| formula | space group | method | remark | highest zone-center phonon frequency [cm-1] |
|---|---|---|---|---|
| PtSn2Nb2S10 | Cm | PET-MAD-S 1.6+D3(BJ) (machine-learned potential) | without LO-TO splitting | 379 |
| Ag2AlBO4 | I-4, No. 82 | MACE-MPA-0 (machine-learned potential) | without LO-TO splitting | 866 |
| AuAgSn2 | P21/m, No. 11 | DFT (r2SCAN) | doubtful: it relaxed to a cell whose proportions differ from the given one's by over 8%; without LO-TO splitting | 134 |
| CoAl12 | Im-3, No. 204 | DFT (PBEsol) | without LO-TO splitting | 354 |
| Y4RuCu3 | P4/mmm, No. 123 | DFT (PBEsol) | without LO-TO splitting | 199 |
| V2W | P-3m1 | DFT (PBEsol) | without LO-TO splitting | 254 |
| YPdBC | P4/nmm | DFT (PBEsol) | without LO-TO splitting | 1168 |
| Co3PdNi | Cmcm | EAM (force field) | without LO-TO splitting | 294 |
| BaSrIn | F-43m | MACE-MPA-0 (machine-learned potential) | without LO-TO splitting | 85 |
| Zr5TiZn6 | Cmmm, No. 65 | DFT (PBEsol) | without LO-TO splitting | 246 |
| Mn2ZrGe2 | I4/mmm | PET-OMat-S (machine-learned potential) | without LO-TO splitting | 307 |
| W3MoCr2 | P4/mmm | DFT (PBEsol) | without LO-TO splitting | 325 |